In<sub>3</sub>Ag<sub>2</sub>RhLa<sub>3</sub> in P31m by HSE03 => density of states within about 0.4 eV of the Fermi level 0.790 states/eV per atom
Y<sub>5</sub>Ge<sub>3</sub>O in P6<sub>3</sub>/mcm, Lu<sub>Y</sub> defect (8-fold site), 1-in-20 replacement by GGA-PBEsol => density of states within about 0.4 eV of the Fermi level 0.404 states/eV per atom